Computed values

Q: What does r2SCAN+rVV10 give for rhombohedral GaPtSr2 [R3m, no. 160]?
A: The volume is 33 Å³ per atom.

Q: What does r²SCAN give for AcMoO4Br [C2/m]?
A: The actinium electric field gradient (Vzz) is 4.62 ×10²¹ V/m², the ηQ(Ac) is 0.76, the molybdenum electric field gradient (Vzz) is 7.01 ×10²¹ V/m², the ηQ(Mo) is 0.34, the magnitude of the Mo quadrupole coupling constant is 3.73 MHz and the highest Mo NQR frequency is 1.10 MHz.

Task: estimate the r²SCAN result for Sc5Sn [Cmmm].
Answer: D(EF) 0.79 per eV per atom

Task: estimate the r2SCAN+U result for tetragonal CrGeVO6 [P42nm, no. 102].
Answer: number of 3d electrons per chromium atom in filled states 4.0, occupied Cr 3d band centre relative to the VBM -2.35 eV, number of 4s electrons per germanium atom in filled states 0.6, occupied Ge 4s band centre relative to the VBM -8.47 eV, number of 4p electrons per germanium atom in filled states 0.9 and occupied Ge 4p band centre relative to the VBM -5.76 eV